{"compound": "Sn2SSe", "space_group": "R3m", "system": "In substituting for Sn (next to 3 S), 1 in 14", "method": "DFT-LDA", "remark": "doubtful: it includes the strain energy of another functional's geometry", "substitutional energy [eV]": -0.01}
{"compound": "lanthanum palladium silicide La₃Pd₅Si", "space_group": "C2/m", "system": "point defect Pt_Pd (12-fold site), 1-in-20 replacement", "method": "MACE-MPA-0 (machine-learned potential)", "substitutional energy [eV]": -0.47}
{"compound": "potassium thallium iodide KTlI₂", "space_group": "R3̄m", "system": "point defect Cd_Tl, 1-in-7 replacement", "method": "SevenNet-l3i5 (machine-learned potential)", "substitutional energy [eV]": 1.02}
{"compound": "lithium barium arsenide LiBaAs", "space_group": "P6̄m2", "system": "point defect Sr_Ba, 1-in-8 replacement", "method": "r²SCAN", "substitutional energy [eV]": 0.13}
{"compound": "Mo-Ir-Cu compound Mo₆IrCu", "space_group": "Pm3̄", "system": "point defect Li_Cu, 1-in-4 replacement", "method": "r2SCAN+SOC", "substitutional energy [eV]": 0.57}
{"compound": "titanium sulfide TiS₂", "space_group": "I4₁/amd", "system": "point defect Ga_Ti, 1-in-8 replacement", "method": "vdW-DF-cx", "remark": "doubtful: it includes the strain energy of another functional's geometry", "substitutional energy [eV]": 3.52}
{"compound": "InGaPSb", "space_group": "P4̄m2", "system": "point defect As_Sb (next to 4 Ga), 1-in-8 replacement", "method": "WC", "remark": "doubtful: it includes the strain energy of another functional's geometry", "substitutional energy [eV]": -0.38}
{"compound": "Ni2AuSe3", "space_group": "P-3m1", "system": "In substituting for Au, 1 in 6", "method": "GGA-PBEsol", "substitutional energy [eV]": -1.22}
{"compound": "magnesium vanadium oxide Mg₅VO₆", "space_group": "C2/m", "system": "point defect F_O (site 2 of 2), 1-in-18 replacement", "method": "r²SCAN", "substitutional energy [eV]": 2.70}
{"compound": "indium bismuth sulfide In₃Bi₃S₈", "space_group": "R3̄m", "system": "point defect Cd_In (6-fold site), 1-in-6 replacement", "method": "WC", "remark": "doubtful: it includes the strain energy of another functional's geometry", "substitutional energy [eV]": -0.20}
{"compound": "InGa₃PAs₃", "space_group": "P1", "system": "point defect Sn_Ga (next to 3 As and 1 P), 1-in-12 replacement", "method": "r²SCAN", "remark": "doubtful", "substitutional energy [eV]": 1.47}
{"compound": "Mg-La-Ru compound MgLa₄Ru", "space_group": "F4̄3m", "system": "point defect Pt_Ru, 1-in-4 replacement", "method": "PET-OMat-S (machine-learned potential)", "substitutional energy [eV]": -1.66}